Calculated properties

According to r²SCAN, SiO₂/Si(001) interface with As substituted for Si, modeled with a dimer (2D concentration of 0.84×10¹⁴ atoms per cm²) (remark: includes band bending; an idealized interface; this method failed its lab check) has a potential step from the dopant (rise of SiO2's bands against Si's) of -0.34 eV.